We ran GGA-PBEsol on LaLi (space group Pm-3m) and found that its ρ is 4.349 g cm⁻³, its avg. NN distance r_NN is 3.307 Å, its unit-cell edge length a is 3.819 Å and its avg. NN distance at the Li site (8 neighbors) is 3.307 Å.

We ran GGA-PBEsol on CoPdGeSi (space group #31) and found that its ρ is 8.119 g cm⁻³, its avg. NN distance r_NN is 2.340 Å, its unit-cell edge length a is 3.312 Å, its cell length b is 5.433 Å, its c-axis lattice parameter is 6.048 Å and its avg. NN distance at the Pd site (10 neighbors) is 2.606 Å.

We ran GGA-PBE on ScB2AlN4 (space group #111) and found that its ρ is 3.448 g cm⁻³, its avg. NN distance r_NN is 1.744 Å, its unit-cell edge length a is 4.063 Å, its c-axis lattice parameter is 4.363 Å and its avg. NN distance at the B site (4 neighbors) is 1.675 Å.

When TiHfC2 (space group #123) is calculated with GGA-PBE, the ρ is 9.060 g cm⁻³, the avg. NN distance r_NN is 2.250 Å, the unit-cell edge length a is 3.193 Å, the c-axis lattice parameter is 4.500 Å and the avg. NN distance at the Hf site (6 neighbors) is 2.255 Å.

When KAgH2O2 (space group Pma2) is calculated with GGA-PBEsol, the ρ is 4.205 g cm⁻³, the avg. NN distance r_NN is 1.476 Å, the unit-cell edge length a is 6.990 Å, the cell length b is 6.616 Å, the c-axis lattice parameter is 3.091 Å and the avg. NN distance at the K site (10 neighbors) is 2.772 Å.

When cobalt monoaluminide (CoAl) (space group #198) (+1% uniaxial strain along [001]) is calculated with GGA-PBEsol, the ρ is 6.050 g cm⁻³, the avg. NN distance r_NN is 2.364 Å, the minimum first-shell distance around Al is 2.364 Å, the distance from aluminum to the furthest atom in its first coordination sphere is 2.833 Å and the mean transverse normal strain is -0.254 %. In experiments on unstrained CoAl (cubic, Pm-3m), the density is 6.04 g/cm³ (theoretical density).

We ran GGA-PBE on PbTiO2Te (space group #123) and found that its ρ is 7.259 g cm⁻³, its avg. NN distance r_NN is 2.377 Å, its unit-cell edge length a is 4.118 Å, its c-axis lattice parameter is 5.593 Å and its avg. NN distance at the Te site (6 neighbors) is 2.874 Å.

When PdNiCu4Ga4 (space group #99) is calculated with GGA-PBEsol, the ρ is 8.937 g cm⁻³, the avg. NN distance r_NN is 2.545 Å, the unit-cell edge length a is 3.056 Å, the c-axis lattice parameter is 13.89 Å and the avg. NN distance at the Pd site (14 neighbors) is 2.805 Å.